First-principles data

* TaMo3 in P4/nmm: HSE06 near-Fermi-level density of states (DOS, window half-width ≈ 0.2 eV) 0.296 states/eV per atom
* Ca₅LaN₄(010) surface in C2/m, #12, film thickness 5.4 Å: HSE06 near-Fermi-level density of states (DOS, window half-width ≈ 0.2 eV) 0.250 states/eV per atom
* HfZr2NbN4 in P4/mmm, (110) surface, 4.5 Å film: r²SCAN near-Fermi-level density of states (DOS, window half-width ≈ 0.2 eV) 0.508 states/eV per atom
* Cu₃AsTe₄(010) surface in Pmn2₁, #31, film thickness 14.3 Å: HSE06 near-Fermi-level density of states (DOS, window half-width ≈ 0.2 eV) 0.392 states/eV per atom
* W2RuPt in I4/mmm, (100) surface, 5.8 Å film: HSE06 near-Fermi-level density of states (DOS, window half-width ≈ 0.2 eV) 0.700 states/eV per atom
* Sr₄Cu₂Al₃(110) surface in C2/m, #12, film thickness 7.8 Å: r²SCAN near-Fermi-level density of states (DOS, window half-width ≈ 0.2 eV) 0.766 states/eV per atom
* Ti₄CP₂N(112̄0) surface in P3̄m1, #164, film thickness 6.3 Å: LDA near-Fermi-level density of states (DOS, window half-width ≈ 0.2 eV) 0.543 states/eV per atom
* L12 YbIn₃(111) surface, film thickness 5.3 Å: LDA (remark: doubtful) near-Fermi-level density of states (DOS, window half-width ≈ 0.2 eV) 0.370 states/eV per atom
* NbAu₄ in I4/mmm, #139: rev-vdW-DF2 near-Fermi-level density of states (DOS, window half-width ≈ 0.2 eV) 0.513 states/eV per atom
* BaCaSb(100) surface in P4/nmm, #129, film thickness 7.4 Å: GGA-PBEsol near-Fermi-level density of states (DOS, window half-width ≈ 0.2 eV) 1.230 states/eV per atom
* Mg2NiAg in P4/mmm, (110) surface, 19.5 Å film: mBEEF near-Fermi-level density of states (DOS, window half-width ≈ 0.2 eV) 0.442 states/eV per atom
* PdAg₃(0001) surface in P6₃/mmc, #194, film thickness 11.6 Å: HSE06 (remark: doubtful) near-Fermi-level density of states (DOS, window half-width ≈ 0.2 eV) 0.233 states/eV per atom
* Zr₂Ti₂CrN₅(110) surface in I4mm, #107, film thickness 4.4 Å: GGA-PBEsol (remark: not the ground state) near-Fermi-level density of states (DOS, window half-width ≈ 0.2 eV) 0.491 states/eV per atom, spin polarization near EF 2.11 %, highest spin moment of any atom 1.666 μ_B
* Ti2Nb2In, (010) film, about 11 Å thick (on the ordered crystal's own axes): r²SCAN near-Fermi-level density of states (DOS, window half-width ≈ 0.2 eV) 1.229 states/eV per atom
* ZrNb2MoN4 in P3m1, (11-20) surface, 4.5 Å film: r²SCAN near-Fermi-level density of states (DOS, window half-width ≈ 0.2 eV) 0.600 states/eV per atom
* YPt₂Pd₃(0001) surface in R3̄m, #166, film thickness 21.1 Å: GGA-PBEsol near-Fermi-level density of states (DOS, window half-width ≈ 0.2 eV) 0.848 states/eV per atom
* V2Rh3 in Immm: vdW-DF3-opt2 near-Fermi-level density of states (DOS, window half-width ≈ 0.2 eV) 1.048 states/eV per atom
* Sr₂PtZn(010) surface in P2₁/m, #11, film thickness 6.6 Å: BEEF-vdW near-Fermi-level density of states (DOS, window half-width ≈ 0.2 eV) 0.496 states/eV per atom
* BaRuP in P4/nmm, (100) surface, 8.1 Å film: vdW-DF2 near-Fermi-level density of states (DOS, window half-width ≈ 0.2 eV) 0.983 states/eV per atom
* SrScIn, (100) film, about 7 Å thick (on the ordered crystal's own axes): LDA near-Fermi-level density of states (DOS, window half-width ≈ 0.2 eV) 1.153 states/eV per atom
* AlB₂ (aluminum diboride), (112̄0) thin film, thickness ~8 Å, Sc replacing the outermost Al atoms: HSE06 near-Fermi-level density of states (DOS, window half-width ≈ 0.2 eV) 0.169 states/eV per atom
* BaMg2Si2 in I4/mmm, (100) surface, 13.8 Å film: vdW-DF-cx near-Fermi-level density of states (DOS, window half-width ≈ 0.2 eV) 0.300 states/eV per atom
* Ti2MoAl in P4/mmm, (110) surface, 9.1 Å film: rev-vdW-DF2 near-Fermi-level density of states (DOS, window half-width ≈ 0.2 eV) 1.104 states/eV per atom
* YOs₂Si₂ in I4/mmm, #139: r²SCAN near-Fermi-level density of states (DOS, window half-width ≈ 0.2 eV) 0.551 states/eV per atom